| Crystal | Symmetry | Case | Theory | Calculated VBM–CBM gap [eV] |
|---|---|---|---|---|
| Ir₃Co₅Ti₈ | I4/mmm | - | HSE06 hybrid DFT | 0.0 |
| Ba2Sr2Se3Te | Pmmm | - | v2-sregTM | 2.0 |
| V₃Ti(101) surface | P4/nmm | 8.7 Å film | vdW-DF-C09 | 0.0 |
| AgSO3 | C2/m | - | PBEsol+D3 | 0.0 |
| TiMnIrZn | - | (110) film, about 8 Å thick, with Ta for the outermost Ti | HSE06 hybrid DFT | 0.0 |
| Zr2Se3Te | Cm | sheet, 1 layer | HSE06+D3 | 0.5 |
| Ni₂RhFe(100) surface | I4/mmm | 8.9 Å film | HSE06 hybrid DFT | 0.0 |
| Ag₂Pd₅(100) surface | C2/c | 12.3 Å film | HISS | 0.0 |